First-principles data

MoTa (Cmmm, no. 65) by PBE -> density of states within about 0.2 eV of the Fermi energy 0.720 states/eV per atom, mean Fermi velocity ⟨v_F⟩ 6.537 10⁵ m/s
B2CoV (I-4m2, no. 119), at 5 GPa by r2SCAN -> density of states within about 0.2 eV of the Fermi energy 0.427 states/eV per atom